Computed values

Crystal, Symmetry, Case, Method, Remark, Substitution energy [eV]
monoclinic NbTeBr₃, "P2/c, #13", "Se-for-Te substitution (Se_Te), 1 of 8 replaced", mBEEF, doubtful: it includes the strain energy of another functional's geometry, -0.3
cubic Pt₇Cu, "Fm3̄m, #225", "Sb-for-Cu substitution (Sb_Cu), 1 of 4 replaced", GGA-PBEsol, doubtful, -0.4
trigonal Ta₅Al₃C, "P3̄1m, #162", "Zn-for-Al substitution (Zn_Al), 1 of 18 replaced", SevenNet-l3i5 (machine-learned potential), -, 0.7
rhombohedral barium titanate, "R3m, #160", "Pb-for-Ti substitution (Pb_Ti), 1 of 7 replaced", LDA, doubtful: it includes the strain energy of another functional's geometry, 7.4
cubic NbIrCuAl, "F4̄3m, #216", "In-for-Al substitution (In_Al), 1 of 8 replaced", HSE, doubtful: it includes the strain energy of another functional's geometry, 1.2
monoclinic K₂NaInP₂, "C2/c, #15", "C-for-P substitution (C_P), 1 of 8 replaced", r²SCAN, doubtful: it includes the strain energy of another functional's geometry, 4.5
L12 TaRh₃, -, "Re-for-Ta substitution (Re_Ta), 1 of 8 replaced", r²SCAN+SOC, -, 2.4
monoclinic Sc₂Ir₃Rh₃B₄, "P2/m, #10", "Au-for-Rh substitution (Au_Rh) (site 1 of 3), 1 of 6 replaced", AM05, doubtful: it includes the strain energy of another functional's geometry, 1.7
fergusonite lanthanum niobate, "C2/c, #15", "Se-for-Nb substitution (Se_Nb), 1 of 4 replaced", r²SCAN, -, 8.9
La2Pd3InGa4, C222, "Si substituting for Ga (site 1 of 3), 1 in 12", SevenNet-0 (machine-learned potential), -, -0.2
monoclinic tungsten monoboride, "C2/c, #15", "Pt-for-W substitution (Pt_W), 1 of 14 replaced", r²SCAN, -, 2.0
trigonal W₂MoAl₃N₆, "P3m1, #156", "Ru-for-Mo substitution (Ru_Mo), 1 of 4 replaced", HSE, doubtful: it includes the strain energy of another functional's geometry, 0.3
Ti4MoCo3, P4/mmm, "Hf substituting for Ti (next to 4 Co, 4 Mo and 6 Ti), 1 in 16", r²SCAN+rVV10, -, 0.4
tetragonal Ti₄O₅, "I4/m, #87", "Pb-for-Ti substitution (Pb_Ti), 1 of 16 replaced", HSE, doubtful: the cell isn't fully relaxed, 6.0
CuInTe2, I-42d, "Sb substituting for In, 1 in 8", LDA, -, 1.6
HfZrNbN3, P-6m2, "Ti substituting for Hf, 1 in 8", HSE, -, 0.1
Ta5Si3, Fmmm, "Cd substituting for Ta (4-fold site), 1 in 20", PET-OMat-S (machine-learned potential), -, 3.1
cubic Pt₃In₈Ga, "Pm3̄m, #221", "Ni-for-Pt substitution (Ni_Pt), 1 of 6 replaced", LDA, doubtful: it includes the strain energy of another functional's geometry, 1.0
hexagonal Cs₃PoSe, "P6̄, #174", "As-for-Po substitution (As_Po) (site 2 of 2), 1 of 6 replaced", r²SCAN, -, 2.7
hexagonal Cu₃In, "P6₃/mmc, #194", "Mg-for-In substitution (Mg_In), 1 of 6 replaced", GGA-PBEsol, -, -0.1
W, Pm-3n, "Mn substituting for W (12-fold site), 1 in 32", GGA-PBEsol, -, 0.2
monoclinic strontium dialuminate, "C2/c, #15", "Br-for-O substitution (Br_O) (site 1 of 4), 1 of 28 replaced", r²SCAN, -, 7.0
tetragonal SrAl₂Te₄, "P4/nbm, #125", "Pb-for-Al substitution (Pb_Al) (site 2 of 2), 1 of 8 replaced", LAK, doubtful: it includes the strain energy of another functional's geometry, 1.4
orthorhombic La₂CuZn₄Ga₃, "C222, #21", "Ag-for-Zn substitution (Ag_Zn) (site 3 of 3), 1 of 12 replaced", HSE, -, 0.3